Computed values

Formula & Space group & Case & Functional & Result \\
\hline
monoclinic zinc germanium dinitride & P2$_1$/c, #14 & - & DFT (PBEsol) & total energy with respect to the Pna21 structure 79.82 meV atom⁻¹ \\
BiSbTe3 & - & sheet, +1.5% uniaxial strain in its plane, at right angles to a shortest lattice vector, other dimensions held & HSE06@PBE & calculated lowest direct band-gap energy E$_{dir}$ 1.318 eV \\